Computed values

In3Ga3As2Sb4 (Cm) was studied in DFT-PBE, where its average nearest-neighbor distance around As (CN = 4) equals 2.611 Å.